First-principles data

Formula, Space group, System, Method, Average outward relaxation of the first-neighbor shell around the defect [Å], Maximum host-atom displacement [Å]
Sr2HfSnO6, I4/m, "neutral Hf-on-Sr antisite, 30-atom cell", DFT (PBEsol), -0.265, 0.541
GaB2Al3N6, P31m, "neutral B vacancy, 36-atom cell", DFT (PBEsol), 0.300, 0.372